{"compound": "Tl3MoF7", "space_group": "Cm", "method": "r2SCAN+U", "Vzz at the Mo nucleus [×10²¹ V/m²]": -13.5, "electric field gradient asymmetry η at the molybdenum nucleus": 0.06, "magnitude of CQ(Mo) [MHz]": 7.16, "highest pure quadrupole resonance frequency of molybdenum [MHz]": 2.15}
{"compound": "LiPtCl4", "space_group": "C2/c", "method": "r2SCAN+rVV10", "Vzz at the Li nucleus [×10²¹ V/m²]": 0.039, "electric field gradient asymmetry η at the lithium nucleus": 0.00, "magnitude of CQ(Li) [MHz]": 0.038, "highest pure quadrupole resonance frequency of lithium [MHz]": 0.019}
{"compound": "2H-VTe2", "method": "r2SCAN+rVV10", "Vzz at the V nucleus [×10²¹ V/m²]": -5.82, "electric field gradient asymmetry η at the vanadium nucleus": 0.00, "magnitude of CQ(V) [MHz]": 7.32, "highest pure quadrupole resonance frequency of vanadium [MHz]": 1.57, "Vzz at the Te nucleus [×10²¹ V/m²]": -8.58, "electric field gradient asymmetry η at the tellurium nucleus": 0.00}
{"compound": "Ca2Rh4GeAs3", "space_group": "P-4m2", "method": "r²SCAN", "Vzz at the Ca nucleus [×10²¹ V/m²]": 0.69, "electric field gradient asymmetry η at the calcium nucleus": 0.84, "magnitude of CQ(Ca) [MHz]": 0.684, "highest pure quadrupole resonance frequency of calcium [MHz]": 0.135, "Vzz at the Ge nucleus [×10²¹ V/m²]": -10.3, "electric field gradient asymmetry η at the germanium nucleus": 0.00}
{"compound": "monoclinic Na2ScInSi4O12", "space_group": "C2, #5", "method": "r²SCAN", "Vzz at the Sc nucleus [×10²¹ V/m²]": 1.16, "electric field gradient asymmetry η at the scandium nucleus": 0.26, "magnitude of CQ(Sc) [MHz]": 6.17, "highest pure quadrupole resonance frequency of scandium [MHz]": 1.31, "Vzz at the In nucleus [×10²¹ V/m²]": 2.00, "electric field gradient asymmetry η at the indium nucleus": 0.57}
{"compound": "triclinic C10H13NO2S", "space_group": "P-1, #2", "method": "r2SCAN+rVV10", "Vzz at the N nucleus [×10²¹ V/m²]": -9.85, "electric field gradient asymmetry η at the nitrogen nucleus": 0.35, "magnitude of CQ(N) [MHz]": 4.87, "highest pure quadrupole resonance frequency of nitrogen [MHz]": 4.08, "Vzz at the S nucleus [×10²¹ V/m²]": 3.11, "electric field gradient asymmetry η at the sulfur nucleus": 0.36}
{"compound": "ScHf3Zr2N6", "space_group": "C2/m", "method": "r²SCAN", "Vzz at the Sc nucleus [×10²¹ V/m²]": -0.37, "electric field gradient asymmetry η at the scandium nucleus": 0.22, "magnitude of CQ(Sc) [MHz]": 1.96, "highest pure quadrupole resonance frequency of scandium [MHz]": 0.419, "Vzz at the Zr nucleus [×10²¹ V/m²]": -0.74, "electric field gradient asymmetry η at the zirconium nucleus": 0.35}
{"compound": "SrMgGe2", "space_group": "Pnma", "method": "r²SCAN", "Vzz at the Sr nucleus [×10²¹ V/m²]": -3.09, "electric field gradient asymmetry η at the strontium nucleus": 0.67, "magnitude of CQ(Sr) [MHz]": 22.8, "highest pure quadrupole resonance frequency of strontium [MHz]": 3.65, "Vzz at the Mg nucleus [×10²¹ V/m²]": -0.67, "electric field gradient asymmetry η at the magnesium nucleus": 0.58}